Simulation summary

the first transition state in the aqueous oxidation of the Si-Si bond of SiH2(OH)-SiH3 (a cluster model of silicon) by H2O2 (3 further explicit waters, etchant at 1 mol/L, multistep oxidation; at this point: Si-O forms and 2 H transfers) was studied in ωB97M-V/SMD//B3LYP-D4, where its Wiberg bond order (WBO) of the silicon–silicon bond to the leaving group equals 0.95, its intrinsic atomic orbital partial charge on the central silicon atom equals 0.86 e, its intrinsic atomic orbital (IAO) charge of the departing silicon equals 0.32 e and its Si-O WBO (bond being formed) equals 0.41.

An O atom (bonded to 1 In and 2 Ga at 1.83 to 2.13 Å) in amorphous In-Ga-Zn oxide (In:Ga:Zn = 1:2:1) (defect-free, quenched sample 3) was studied in r2SCAN with semicore states (remark: such values missed their lab check; a learned potential made the glass), where its ¹⁷O QCC (C_Q) equals 3.45 MHz.

Within ωB97M-V/SMD//B3LYP-D4, the first transition state in the aqueous cleavage of the Si-O bond of SiF3-OSiH3 (a cluster model of SiO2) by HF with H3O⁺ (3 further explicit waters, etchant at 1 mol/L, its parts already together, associative path; at this point: Si-F forms and H transfer) is found to have a Wiberg bond index of the Si–O bond to the leaving group of 0.78, an intrinsic atomic orbital partial charge on the central silicon atom of 2.09 e, an intrinsic atomic orbital (IAO) charge of the departing oxygen of -1.02 e and a Si-F WBO (bond being formed) of 0.18.

Within HSE06+rVV10 on r2SCAN+rVV10 geometries, isolated Ta atom on defective free-standing ML 1H-MoS2 (one V_S, upper S sublayer) (remark: the same calculation in r2SCAN+rVV10 missed its lab check) is found to have an energy of the transition state for crossing the sheet, with the free atom as zero of -2.72 eV and an ETS for penetration vs. adatom on the pristine sheet of 0.21 eV.

The reaction Si-N + H2 → Si-H + H-N of one molecule with one Si-N bond in amorphous hydrogenated silicon-rich nitride (SiN:H) with 13 atomic percent hydrogen (simulation cell Si52N56H16) (reaction at the bond whose TS lies lowest of those examined) was studied in PBE0-D3(BJ) on r2SCAN+rVV10 geometries (remark: barely checked against measurements; the glass is a bond-switching model; probably about 0.2 eV too low, to judge by coupled cluster on molecules), where its reaction barrier measured from the molecule's most stable state beside the bond equals 1.23 eV.

Within transition-state theory on r2SCAN+rVV10, the reaction Si(nBu)(OH)3 → C4H11O3Si* + H* (by O-H scission, opening one of the surface's Si-O bonds; Si(nBu)(OH)3 = butyltrihydroxysilane) on amorphous SiO2 with 4.1 OH per nm² (1.45 nm² cell, gas at 10 Pa) (remark: this method missed its lab check on sticking probabilities; one patch of a glass that a learned potential made; the slab has a lower form) is found to have an Arrhenius activation energy at 250 °C, relative to the adsorbed state of 0.85 eV, a lg(A/s⁻¹) for the forward reaction of the adsorbed reactant, T = 250 °C of 13.4, a base-10 logarithm of the unimolecular rate constant from the adsorbed state in s⁻¹ at 250 °C of 5.2, a log10(k_rev/s⁻¹) at 250 °C of 1.2 and a log10 of the forward turnover frequency in s⁻¹ at 250 °C, neglecting the reverse reaction of 1.6.

the gas-phase DEA reaction CF3CHF + e⁻ → CF3CH⁻ + F (parent molecule: 1,2,2,2-tetrafluoroethyl radical) was studied in PBE0-D3(BJ)//ωB97X-D3(BJ) (remark: not checked against measurements), where its thermochemical threshold at 0 K equals 3.27 eV.

Within PBE0-D3(BJ)//ωB97X-D3(BJ), the insertion channel of the gas-phase SiCl2 + RhCl(CO)2 reaction leading to Rh(SiCl3)(CO)2 (remark: the same calculation in ωB97M-V missed its lab check on transition metals' reaction enthalpies) is found to have an enthalpy change of the reaction at 298 K of -229.8 kJ/mol.

The reaction Ru(tmm)(CO)3 → Ru(tmm)(CO)2* + CO (Ru(tmm)(CO)3 = tricarbonyl(trimethylenemethane)ruthenium) at a full inhibitor layer of ethanol (bound by EtOH + OH* → C2H5O* + H2O; 4.1 per nm²), less one molecule per cell, on amorphous TiO2 surface bearing 4.1 OH groups per nm² (in-plane cell area 1.46 nm²) was studied in r2SCAN+rVV10 (remark: an unconfirmed saddle; one patch of a glass that a learned potential made), where its Bader partial charge on the reacting O atom in the transition-state structure equals -1.10 e, its Bader partial charge on the reacting Ru atom in the transition-state structure equals 0.86 e and its Bader partial charge on the reacting C atom in the transition-state structure equals 1.21 e.

adsorbed W(CO)6 on amorphous Al2O3 at an OH coverage of 7.2 groups per nm² (molecular adsorption, coverage 0.90 nm⁻²) was studied in rev-vdW-DF2//r2SCAN+rVV10 (remark: not checked against measurements; one small patch, and a learned potential made the glass; the surface is metastable, as it has a lower form; a bond of the surface opens), where its adsorption energy (negative if bound) equals -0.61 eV.

Within LAK ΔSCF on r2SCAN geometries, an O atom (neighbours Ga at 1.88 Å (which has 4 O), In at 2.12 Å (5 O), In at 2.20 Å (6 O); 3.09 Å from the defect) at an O vacancy holding one H (charge -1; as H on metal; the missing O was bonded to 1 In and 2 Ga; nearest metals Ga at 1.6 Å, In at 2.3 Å, Ga at 2.6 Å, Zn at 3.5 Å and Ga at 3.5 Å) in amorphous InGaZnO4 of low density (5.53 g/cm³) (remark: not checked against measurements; a learned potential made the glass; metals trap two of the electrons, and in HSE06 such forms are almost never as stable as charge +1; includes a lasting rearrangement of the glass; without the cell's charged background, about 0.2 eV higher per unit of positive charge) is found to have an oxygen 1s core-level binding energy minus its mean value in the film without defects of -0.05 eV.

an O vacancy near the interface of amorphous HfO2 on amorphous InGaZnO4 (2.0 Å into the amorphous InGaZnO4 from interface 2, total charge +1, reaction: H in the O vacancy → the vacancy + H on a nearby anion) was studied in HISS + transition-state theory with a kT/h prefactor (remark: one path at one site in one model; not checked against measurements), where its log10(k_rev/s⁻¹) with zero-point energy correction at 125 °C equals -5.2 and its log10(k_rev/s⁻¹) with zero-point energy correction at 400 °C equals 2.4.

An O atom (neighbours Ga at 1.88 Å (which has 4 O), Zn at 2.07 Å (4 O), In at 2.25 Å (6 O), In at 2.37 Å (5 O); 2.31 Å from the defect) at an O vacancy (charge +2; the missing O was bonded to 2 In and 1 Zn; nearest metals In at 2.1 Å, In at 2.4 Å, Zn at 2.7 Å, Ga at 3.1 Å and Zn at 3.4 Å) in amorphous oxide with a metal composition of In:Ga:Zn = 2:1:2 was studied in HSE06 ΔSCF on r2SCAN geometries (remark: not checked against measurements; a learned potential made the glass; without the cell's charged background, about 0.2 eV higher per unit of positive charge), where its oxygen 1s core-level binding energy minus its mean value in the film without defects equals 0.59 eV.

Within B2GP-PLYP-D3(BJ)//ωB97X-D3(BJ), gaseous ZrCl2I⁻ (triplet, anion of: dichloroiodozirconium) (remark: the singlet is spin-contaminated, so the true gap may differ much; a ground state's spin is unsure) is found to have a ΔE_elec(singlet − triplet) of 0.07 eV.

One CH4 molecule in organosilicate glass (SiCOH) with 25% of its bridges as Si-CH2-Si (Si32C16O48H32 model) was studied in PBE0-D3(BJ) on r2SCAN+rVV10 geometries (remark: not checked against measurements; the glass is a bond-switching model), where its incorporation energy at the lowest-energy site (relative to the isolated gas species, negative if bound, median of 5 supercells) equals -0.33 eV.

Within rev-vdW-DF2//r2SCAN+rVV10, the etch step *Hf + *OH + HF(g) → *Hf-F + H2O(g) (HF turning OH into H2O) on monoclinic HfO2(-111), hydroxylated (2.3 nm⁻² terminal OH, 2.3 nm⁻² bridging OH, 2.3 nm⁻² H2O) (1.31 nm² slab cell) (remark: not checked against measurements) is found to have a ΔE_ads before reaction (negative if bound) of -0.77 eV, a reaction energy at infinite separation of both reactants and products of -0.29 eV, a most favorable ΔEr among the sites examined, with reactants and products both at infinite separation of -0.46 eV and a ΔE from separated reactants to adsorbed products, prior to desorption of -1.30 eV.

RhCl(PF3)2 adsorbed on Rh(111) was studied in detailed balance with unit sticking on r2SCAN+rVV10//rev-vdW-DF2 (remark: the same calculation in rev-vdW-DF2 missed its lab check on binding energies; the slab's lower magnetic state isn't used), where its desorption rate constant at 200 °C, log10(k/s⁻¹) equals -22.2, its desorption rate constant at 300 °C, log10(k/s⁻¹) equals -15.1 and its desorption rate constant at 400 °C, log10(k/s⁻¹) equals -10.2.

Within HSE06-D3(BJ)//r2SCAN+rVV10, the etch step (*N)3Si(NH2) + HCl(g) → (*N)2SiCl(NH2) + *NH (HCl breaking the Si-N back bond) on amorphous Si3N4 with 4.3 NH2 and 4.3 NH per nm² (at the Si that starts bonded to N at 1.72, N at 1.75, N at 1.77 and N at 1.77 Å, whose 1.77 Å bond breaks, 1.16 nm² cell) (remark: one patch of a glass that a learned potential made; one site of one small amorphous model; the surface is metastable, as it has a lower form) is found to have a calculated E_gap (thin slab, incl. surface states, before reaction) of 4.34 eV, a slab HOMO energy vs. vacuum before the reaction step of -5.17 eV and a slab LUMO energy vs. vacuum before the reaction step of -0.83 eV.

the gas-phase dissociation CF3NO⁻ → CF3 + NO⁻ (parent molecule: trifluoronitrosomethane) was studied in ωB97M-V//ωB97X-D3(BJ) (remark: not checked against measurements), where its energy change on dissociation at 0 K equals 3.42 eV.

Sc in place of Ga at the 180° domain wall on (10-10) in wurtzite GaN (the zigzag inversion boundary IDB*, charge 0, one defect per 99 Å² of wall) was studied in LDA on r2SCAN+rVV10 geometries (remark: not checked against measurements), where its binding energy between defect and domain wall, Eb > 0 for attraction equals 0.138 eV and its magnitude of the defect energy difference between the two domains equals 0.000 eV.

Within rev-vdW-DF2//r2SCAN+rVV10, the reaction HCl(g) → Cl(surface) + 1/2 H2(g) on Cl-covered Ru(0001) at a coverage of 1.3 Cl atoms/nm², starting from the clean surface (0.76 nm² slab cell) (remark: r2SCAN+rVV10 missed its lab check) is found to have a mean reaction energy between zero coverage and this coverage of -1.69 eV.

Within rev-vdW-DF2, a single Br-for-Si substitution 3.0 Å under the mixed Co–Si termination of CoSi(100) (remark: this method missed its lab check on pure metals) is found to have an E_segr from a like site at 4.4 Å depth to this site (negative if exothermic) of -0.38 eV.

Within ωB97M-V/C-PCM//B3LYP-D4 with no outer waters, the aqueous equilibrium [Co(H2O)6]³⁺ + C4H4O6²⁻ ⇌ [Co(C4H4O6)(H2O)4]⁺ + 2 H2O (ligand, in any protonation state: L-tartrate) (remark: the same calculation in ωB97M-V/SMD missed its lab check) is found to have a decadic logarithm of the complexation constant at 25 °C of 43.6.

Within scalar-relativistic Hartree-Fock, an isolated pair of neutral Ca atoms (lowest electronic state found, relative to the separate atoms) (remark: not checked against measurements) is found to have an interaction energy at a separation of 1.8 Å of 9.908 eV, an interaction energy at a separation of 2 Å of 6.364 eV, an interaction energy at a separation of 2.2 Å of 4.373 eV, an interaction energy at a separation of 2.4 Å of 3.102 eV, an interaction energy at a separation of 2.6 Å of 2.109 eV and an interaction energy at a separation of 2.8 Å of 1.398 eV.

Within r2SCAN+rVV10, the reaction Cl* + H* → HCl(g) (recombinative desorption) at neighbouring atoms of two dimers in one row (Si-Cl and Si-H) on otherwise H-covered Si(001)-2×1, with one Ge atom just under the site (2.36 nm² cell) (remark: not checked against measurements) is found to have an overall reaction energy, products separated of 3.18 eV, a ΔE_rxn (adsorbed products, before desorption) of 3.14 eV and an energy needed to release the adsorbed product into the gas phase of 0.03 eV.

Within transition-state theory on r2SCAN+rVV10 (no better than guessing on published processes), the initial uptake of (ethylcyclopentadienyl)(pyrrolyl)ruthenium after the inhibitor acetic acid (100 Pa; a layer with a one-molecule gap in each cell wherever it stays) on bare Ru(0001) versus amorphous SiO2 with 4.1 OH per nm² (precursor at 10 Pa) (remark: this method missed its lab check on sticking probabilities; first steps on ideal surfaces, not a film's selectivity; one patch of a glass that a learned potential made; the slab has a lower form; this approach missed its lab check on selectivity; uptake on Ru(0001) is rough; uptake on SiO2 may be too low) is found to have a base-10 logarithm of the uptake rate on Ru(0001) relative to SiO2 at 150 °C of -5.4 and a base-10 logarithm of the uptake rate on Ru(0001) relative to SiO2 at 250 °C of -4.2.

Within rev-vdW-DF2, the reaction SiI2OH* → SiI2* + OH* on Si-terminated tetragonal MoSi2(112) (remark: the saddle is mainly another motion than the bond's breaking) is found to have an O-Si bond length in the transition state (breaking bond) of 1.84 Å, an absolute value of the transition-state imaginary frequency, frozen slab of 39 cm⁻¹, a total net Bader charge of the adsorbed species in the TS geometry of -0.58 e and a zero-point energy contribution to the forward activation barrier of 0.00 eV.

Within PBEsol on rescaled r2SCAN geometries, an isolated 1.53 nm thick (111) slab of cobalt disilicide (space group Fm-3m, No. 225) (15 atomic layers, Si termination top and bottom, bulk-truncated d12(Si–Co) = 0.77 Å) (remark: not checked against measurements) is found to have a per-atom excess energy E_exc vs. bulk (0 K) of 0.175 eV/atom and an excess energy per unit nominal surface area at 0 K of 1.72 J m⁻².

Within r2SCAN-D4/SMD//B3LYP-D4, HF2⁻-mediated Si–O bond scission in the SiO2 model cluster SiF3-OSi(OH)F2 in water (explicit solvation by 3 further H2O, 1 mol dm⁻³ etchant, by an associative mechanism) (remark: this method missed its lab check) is found to have a G_rel of the product complex (25 °C, reference: infinitely separated reactants) of -68.0 kJ/mol.

Within DFT-LDA, tetragonal (P42/nmc) ZrO2 with Sm on 6.25% of the cation sites and compensating vacancies on 1.56% of the O sites (stress-free, one quasi-random Zr30Sm2O63 cell) (remark: not checked against measurements; 4f levels left out) is found to have a calculated bandgap energy (counting any defect levels) of 3.93 eV.

Within optB88-vdW//rev-vdW-DF2, (CH3)2NNH2(ads) → CH3N(CH2)NH2(ads) + H(ads) on the Mo(110) surface (remark: the same calculation in rev-vdW-DF2 missed its lab check) is found to have an Ea from the adsorbed reactant of 0.58 eV and an ETS relative to the gas-phase reactant of -1.22 eV.

A C atom (bonded to H and 2 C, and to Ru of the surface; one of 4 alike) of intact adsorbed HfCp(NMe2)3 on bare RuAl (110) substrate (adsorbed at an areal density of 1.00/nm²) was studied in r2SCAN on r2SCAN+rVV10 geometries (remark: partly dissociated, with a bond stretched by over 18%; at best metastable, as a reacted form is lower), where its Bader atomic charge q(C) in the electronic ground state equals -0.13 e, its atoms-in-molecules (AIM) charge on C with the core vacancy present and its charge counted equals -1.14 e, its adsorbate's uptake of Bader electrons in response to core ionisation (overstates the charge transfer) equals 0.88 and its difference between the highest and lowest initial-state C 1s shifts of like atoms equals 0.15 eV.